Calculated properties

In4NPBi2 (P3m1), at 2 GPa by HSE06 hybrid DFT -> calculated band gap 0.00 eV